Q: What does DFT (r2SCAN) give for a neutral Ir-on-Sc antisite in Y3ScIr4 (space group P4/mmm) (32-atom cell)?
A: The mean radial displacement of the defect's first coordination shell (positive outward) is -0.020 Å and the largest host-atom relaxation distance is 0.128 Å.

Task: estimate the DFT (r2SCAN) result for neutral V_Mo in rhombohedral Hf2Mo3Cr (space group R-3m) (periodic cell with 24 atoms).
Answer: mean radial displacement of the defect's first coordination shell (positive outward) -0.089 Å and largest host-atom relaxation distance 0.134 Å

Q: What does DFT (r2SCAN) give for neutral V_In (site 2 of 2) in rhombohedral In4GaAlN6 (space group R3) (periodic cell with 24 atoms)?
A: The mean radial displacement of the defect's first coordination shell (positive outward) is 0.310 Å and the largest host-atom relaxation distance is 0.371 Å.

Q: What does DFT (r2SCAN) give for a neutral Ni vacancy (4-fold site) in CoNi5S8 (space group I-4m2) (28-atom cell)?
A: The mean radial displacement of the defect's first coordination shell (positive outward) is 0.057 Å and the largest host-atom relaxation distance is 0.058 Å.

Task: estimate the DFT (r2SCAN) result for neutral V_S (site 8 of 8) in trigonal Mg2HgZn5S8 (space group P3m1) (periodic cell with 64 atoms).
Answer: mean radial displacement of the defect's first coordination shell (positive outward) -0.277 Å and largest host-atom relaxation distance 0.578 Å

Q: What does DFT (r2SCAN) give for neutral V_Si (site 3 of 3) in trigonal ordered Ge0.75Si0.25 (space group P3) (periodic cell with 72 atoms)?
A: The mean radial displacement of the defect's first coordination shell (positive outward) is -0.217 Å and the largest host-atom relaxation distance is 0.253 Å.

Task: estimate the DFT (r2SCAN) result for neutral Ni_Rh (next to 8 Ni and 4 Rh) in tetragonal Rh3Ni2 (space group I4/mmm) (periodic cell with 25 atoms).
Answer: mean radial displacement of the defect's first coordination shell (positive outward) -0.038 Å and largest host-atom relaxation distance 0.047 Å

Q: What does DFT (PBEsol) give for a neutral S vacancy (site 2 of 3) in FeMn2S4 (space group Cm) (28-atom cell)?
A: The mean radial displacement of the defect's first coordination shell (positive outward) is 0.194 Å and the largest host-atom relaxation distance is 0.367 Å.